DFT results

formula, symmetry, case, functional, phonon thermal conductivity in the a direction inside one 100 nm grain [W m⁻¹ K⁻¹], κ_L along b in a single 100 nm grain [W m⁻¹ K⁻¹], c-axis κ_ph within one 100 nm crystallite [W m⁻¹ K⁻¹]
BeCdSi2P4, I-4, at 300 K, r2SCAN meta-GGA, 8.2, 8.2, 7.0